First-principles data

β-Si3N4(0001) with 6.0 Si-H and 6.0 NH per nm², etch step (*N)2(*NH)SiH + HF(g) + HF(g) → (*N)2(*NH)SiF + HF(g) + H2(g) (HF replacing H, with a second HF as the proton's relay), 1.50 nm² cell by r2SCAN+rVV10 (remark: not checked against measurements) → co-adsorption energy of both molecules before reaction (negative if bound) -1.05 eV, reaction energy (from the separated reactants to the separated products) -1.62 eV, reaction energy (from the separated reactants to the adsorbed products, before desorption) -2.08 eV, desorption energy of both gaseous products 0.45 eV